We ran PBEsol+SOC on GdB2 (P6/mmm) and found that its calculated band-gap energy is 0.00 eV. We ran GGA-PBEsol on a substitutional arsenic impurity at the oxygen site (next to 1 Ni) in NiBa3O4 (R-3c) (1 in every 16 substituted) and found that its M_tot per cell is 7 μ_B and its highest spin moment of any atom is 1.247 μ_B. We ran PET-OMat-S (machine-learned potential) on InRu4ScHf2 (P2/m) and found that its bulk modulus K is 173 GPa. We ran HSE on Mo3VNb (Cmcm) and found that its density of electronic states g(E) within roughly 0.2 eV on either side of the Fermi level is 0.462 states/eV per atom. We ran rev-vdW-DF2 on 21R-SiC (R3m) and found that its calculated largest spacing between adjacent energy levels near the Fermi level is 1.884 eV and its calculated energy gap between occupied and unoccupied states is 1.884 eV. In experiments on it, the band gap is 2.86 eV (21R, 4.2 K, indirect, exciton gap (exciton binding energy not added)). When a substitutional bismuth impurity at the tellurium site in Zn2Cd2Se3Te (C2) (1 in every 4 substituted) is calculated with r2SCAN+rVV10, the substitution energy E_sub is 2.26 eV. We ran r²SCAN on the (010) face of AgLa2F8 (C2/m) (5.6 Å thick layer) and found that its nearest-neighbor distance averaged over all atoms is 2.227 Å, its separation of the film's two opposite outermost atomic planes is 5.638 Å and its minimum distance between any two atoms is 2.096 Å. We ran GGA-PBEsol on a neutral copper-site vacancy (next to 4 Cu, 4 Mg and 4 Pd) in Cu3Pd3Mg2 (Pmmm) (32 atoms/cell) and found that its density of electronic states g(E) within roughly 0.4 eV on either side of the Fermi level is 0.282 states/eV per atom. When a substitutional arsenic impurity at the nitrogen site in Zr2N (I41/amd) (1 in every 10 substituted) is calculated with MS1, the density of electronic states g(E) within roughly 0.4 eV on either side of the Fermi level is 0.454 states/eV per atom. When the (010) face of MgCN2 (Pnma) (6.5 Å thick layer) is calculated with LDA, the IP is 6.09 eV. We ran GGA-PBEsol on La3Y5S8 (R-3m) and found that its density of electronic states g(E) within roughly 0.4 eV on either side of the Fermi level is 0.484 states/eV per atom. We ran LDA on the (110) face of ordered Mg0.5Hg0.5Se (I-42d) (10.6 Å thick layer) (remark: doubtful: it includes the strain energy of another functional's geometry) and found that its surface energy σ is 0.42 J/m^2. We ran HISS on AlCo2Mo (Fm-3m) and found that its density of electronic states g(E) within roughly 0.4 eV on either side of the Fermi level is 0.343 states/eV per atom, its spin polarisation in the vicinity of the Fermi level is 73.45 % and its highest spin moment of any atom is 1.553 μ_B. We ran HSE on AlSb (F-43m) and found that its calculated largest spacing between adjacent energy levels near the Fermi level is 1.773 eV and its calculated energy gap between occupied and unoccupied states is 1.773 eV. Measurements on it find a band gap of 1.6 eV (zincblende, 0 K). When a substitutional hafnium impurity at the lanthanum site in monoclinic TaLaO4 (1 in every 4 substituted) is calculated with WC, the calculated largest spacing between adjacent energy levels near the Fermi level is 3.532 eV and the calculated energy gap between occupied and unoccupied states is 0.000 eV. We ran PBE0 on a substitutional lutetium impurity at the barium site in RuLaBa2O6 (P-1) (25% Lu-doped) (remark: not the ground state) and found that its M_tot per cell is 5 μ_B and its highest spin moment of any atom is 2.170 μ_B.